Computed values

PET-OMat-S+D3(BJ) (machine-learned potential) predicts that BiSb₃S₂Se₄ (space group Pm, monoclinic) has an enthalpy of formation of -0.32 eV atom⁻¹. r²SCAN+rVV10 gives GeO (space group Imm2, orthorhombic) an enthalpy of formation of -1.16 eV atom⁻¹. In the lab, GeO (phase not stated) shows a formation enthalpy of -254.98 kJ/mol (298 K). WC predicts that Hf2CN4 (space group P-3m1) (remark: doubtful: it includes the strain energy of another functional's geometry) has an enthalpy of formation of -1.23 eV atom⁻¹. AM05 predicts that Pb₄SnSe₅ (space group Immm, orthorhombic) (remark: doubtful: it includes the strain energy of another functional's geometry) has an enthalpy of formation of -0.58 eV atom⁻¹. DFT (LDA) gives InSbTe₂ (space group P2₁/m, monoclinic) (remark: doubtful: it includes the strain energy of another functional's geometry) an enthalpy of formation of -0.11 eV atom⁻¹. r²SCAN+D4 gives ordered Cd₀.₂₅Zn₀.₇₅Se₀.₅Te₀.₅ (space group R3m, rhombohedral) an enthalpy of formation of -0.66 eV atom⁻¹. DFT-PBEsol gives VAlO₃ (space group P2₁/m, monoclinic) (remark: not the ground state) an enthalpy of formation of -2.52 eV atom⁻¹. DFT-r2SCAN predicts that Sr₃Au₂Sn₂Pb₂ (space group Cm, monoclinic) has an enthalpy of formation of -0.66 eV atom⁻¹. OFR2 gives ordered Mg₀.₂₅Cd₀.₇₅Se₀.₇₅Te₀.₂₅ (space group P3m1, trigonal) (remark: doubtful: it includes the strain energy of another functional's geometry) an enthalpy of formation of -0.75 eV atom⁻¹. DFT-HSE06 predicts that BaAg₂Al₂ (space group P4/nmm, tetragonal) (remark: doubtful: it includes the strain energy of another functional's geometry) has an enthalpy of formation of -0.19 eV atom⁻¹. PET-OMat-S (machine-learned potential) predicts that Zn₂HgS₃ (space group Cmc2₁, orthorhombic) has an enthalpy of formation of -0.58 eV atom⁻¹. SOGGA11 predicts that Ti₂CuAlPt (space group Amm2, orthorhombic) (remark: doubtful: it includes the strain energy of another functional's geometry) has an enthalpy of formation of -0.52 eV atom⁻¹.